Calculated properties

diffusion of the pair of substitutional Si and a vacancy on Cu sites along the (112)[1-10] symmetric tilt grain boundary in θ-CuAl2 was studied in RPBE (remark: not checked against measurements), where its energy change on moving the defect from bulk CuAl2 to the boundary (negative if energetically favourable) equals -0.34 eV.